DFT results

amorphous SiO2 with 4.1 OH per nm², reaction Ru(PhEt)(Et-chd) → Ru(PhEt)* + Et-chd (Ru(PhEt)(Et-chd) = (1-ethyl-1,4-cyclohexadiene)(ethylbenzene)ruthenium) at a full inhibitor layer of (dimethylamino)trimethylsilane (bound by SiMe3(NMe2) + H* → SiC3H9* + C2H7N; 2.8 per nm²), less one molecule per cell,, 1.45 nm² cell, gas at 10 Pa; transition-state theory on HSE06-D3(BJ)//r²SCAN+rVV10 (remark: not checked against measurements; from a constrained structure, not a true saddle; one patch of a glass that a learned potential made; the constraint may raise the top; the slab has a lower form; the true top may be higher; with estimated vibrations); log10 of the rate constant of the reaction from the adsorbed state in s⁻¹ (250 °C) -13.4
TiN(100) (clean surface), reaction [C3H7O]* + MoCl5 → Cl* + [C3H7O]MoCl4 at a full inhibitor layer of isopropanol (bound by iPrOH → C3H7O* + ½ H2; 5.0 per nm²), 1.78 nm² slab cell, gas phase at 10 Pa; transition-state theory on optB88-vdW//r²SCAN+rVV10 (remark: not checked against measurements; each molecule is taken to wait as the bound ion; from a constrained structure, not a true saddle; the adsorbed precursor is ionized, so this holds only at about one per cell; with estimated vibrations); log10 of the rate constant of the reaction from the adsorbed state in s⁻¹ (400 °C) -11.6
amorphous HfO₂ with 6.7×10¹⁴ OH/cm², reaction O-H* + Hf(NMe2)4 → O-Hf(NMe2)3* + HNMe2 (Hf(NMe2)4 = tetrakis(dimethylamido)hafnium) at a full inhibitor layer of butyltrihydroxysilane (bound by Si(nBu)(OH)3 + OH* → SiC4H11O3* + H2O; 4.2 per nm²), 1.19 nm² slab cell, gas phase at 10 Pa; transition-state theory on optB88-vdW//r²SCAN+rVV10 (remark: not checked against measurements; from a constrained structure, not a true saddle; one patch of a glass that a learned potential made; other bonds change too; the reference layer relaxed to a lower form; with estimated vibrations); log10 of the rate constant of the reaction from the adsorbed state in s⁻¹ (250 °C) -48.1
amorphous MoO3 with 4.1 OH per nm² (a model of molybdenum's native oxide), carrying the product of Ru(PhEt)(Et-chd) → Ru(PhEt)* + Et-chd, reaction Ru(PhEt)* + H2 → RuH(PhEt)* + H* (with that H on an atom that held the fragment), 1.46 nm² slab cell, gas phase at 10 Pa; transition-state theory on optB88-vdW//r²SCAN+rVV10 (remark: not checked against measurements; a lower path may exist; a structure isn't fully relaxed; from a constrained structure, not a true saddle; includes a rearrangement of the surface; its electronic state is in doubt; one patch of a glass that a learned potential made; the precursor's own reaction is doubtful; with estimated vibrations); log10 of the rate constant of the reaction from the adsorbed state in s⁻¹ (250 °C) 5.0
clean Cu(111), reaction RuO4 → RuO4* (between the inhibitors) at a full inhibitor layer of octylphosphonic acid (bound by OctPO3H2 → PC8H18O3* + ½ H2; 5.4 per nm²), less one molecule per cell,, 1.48 nm² slab cell, gas phase at 10 Pa; transition-state theory on rev-vdW-DF2//r²SCAN+rVV10 (remark: not checked against measurements; from a constrained structure, not a true saddle; the inhibitors move aside, over an unknown barrier; the reference layer relaxed to a lower form; the top may be a constrained point on the way into the layer; with estimated vibrations); log10 of the rate constant of the reaction from the adsorbed state in s⁻¹ (250 °C) 6.8
clean W(110), reaction Mo(cht)(CO)3 → C10H7MoO3* + H* (by C-H scission; Mo(cht)(CO)3 = tricarbonyl(cycloheptatriene)molybdenum) at a full inhibitor layer of butanal (bound by butanal → C4H7O* + ½ H2; 4.0 per nm²), 1.48 nm² slab cell, gas phase at 10 Pa; transition-state theory on rev-vdW-DF2//r²SCAN+rVV10 (remark: not checked against measurements; with estimated vibrations); log10 of the rate constant of the reaction from the adsorbed state in s⁻¹ (250 °C) -13.6
OH-terminated wz-CoO(0001), 5.7 bridge-bonded OH per nm², a model for cobalt's native oxide, reaction [C4H9S]* + MoCl5 → Cl* + [C4H9S]MoCl4 at a full inhibitor layer of butanethiol (bound by BuSH + OH* → C4H9S* + H2O; 5.7 per nm²), 1.40 nm² slab cell, gas phase at 10 Pa; transition-state theory on optB88-vdW//r²SCAN+rVV10 (remark: not checked against measurements; from a constrained structure, not a true saddle; its electronic state is in doubt; the top may be a constrained point on the way into the layer; this method nearly closes the oxide's gap; with estimated vibrations); log10 of the rate constant of the reaction from the adsorbed state in s⁻¹ (400 °C) -7.0; log10 of the reaction probability per collision (400 °C) -17.8
TiC(100) (clean surface), reaction Hf(NMe2)4 → C8H23HfN4* + H* (by C-H scission; Hf(NMe2)4 = tetrakis(dimethylamido)hafnium), 1.21 nm² slab cell, gas phase at 10 Pa; transition-state theory on rev-vdW-DF2//r²SCAN+rVV10 (remark: this method missed its lab check on sticking probabilities); log10 of the rate constant of the reaction from the adsorbed state in s⁻¹ (250 °C) 5.4
Ru(0001) with 1 ML of H in fcc hollow sites, reaction Hf(MeCp)2Me(OMe) → Hf(MeCp)2(OMe)* + Me* (Hf(MeCp)2Me(OMe) = methoxo(methyl)bis(methylcyclopentadienyl)hafnium), 1.01 nm² slab cell, gas phase at 10 Pa; transition-state theory on optB88-vdW//r²SCAN+rVV10 (remark: r2SCAN+rVV10 missed its lab check on sticking probabilities; another reaction may be faster; crowded by its periodic images; from a constrained structure, not a true saddle; with estimated vibrations); log10 of the rate constant of the reaction from the adsorbed state in s⁻¹ (250 °C) 4.6